Computed values

SnCoPF (P4/mmm) by GGA-PBEsol => bulk modulus 80 GPa
Ni₃Si (trinickel silicide) (#221), on the lattice of Ni3Ge by GGA-PBEsol => bulk modulus 186 GPa
Hg₃ZnSSe₃ (#160) by Stillinger-Weber (force field) => bulk modulus 59 GPa
Heusler Ru₂HfSn (#225) by r²SCAN => bulk modulus 221 GPa
InGaAl₂Sb₄ (#111) by MACE-MPA-0+D3(BJ) (machine-learned potential) => bulk modulus 54 GPa
2H-copper scandium oxide (#194) by MACE-MPA-0 (machine-learned potential) => bulk modulus 139 GPa
Sr₂ZrNbO₆ (#123) by PET-OMat-S (machine-learned potential) => bulk modulus 160 GPa
Sr₂TiPbO₆ (#225) by WC => bulk modulus 153 GPa
Pt₂CuAl (#119) by EAM (force field) => bulk modulus 209 GPa
CsTlNb₂O₇ (#123) by MACE-MPA-0 (machine-learned potential) => bulk modulus 52 GPa
Ir (iridium) by WC => bulk modulus 380 GPa; vs experiment: bulk modulus = 370 GPa (fcc)
Ni₄TiSiO₈ (#216) by rigid-ion Morse (force field) => bulk modulus 180 GPa
L12 LuAl₃ by rev-vdW-DF2 => bulk modulus 81 GPa
Pt6Ge2Si (P-6) by PET-OMat-S (machine-learned potential) => bulk modulus 179 GPa
PbSi₅C₆ (#156) by PET-OMat-S (machine-learned potential) => bulk modulus 173 GPa
GaAs (gallium monoarsenide) (#194), at 1.5 GPa by r2SCAN+rVV10 (remark: doubtful: it relaxed to a cell whose proportions differ from the given one's by over 8%) => bulk modulus 48 GPa; vs experiment: GaAs (F-43m) at ambient pressure: bulk modulus = 75.5 GPa